First-principles data

We ran DFT (PBE) on ordered Zn₀.₅Cd₀.₅Te (P-4m2, #115) (under biaxial strain of +3.6% in the (001) plane) and found that its atomic volume is 33.9 Å³ per atom.

We ran PBE+U on MnZn₃Cr₈O₁₆ (C222, #21) and found that its atomic volume is 11.0 Å³ per atom.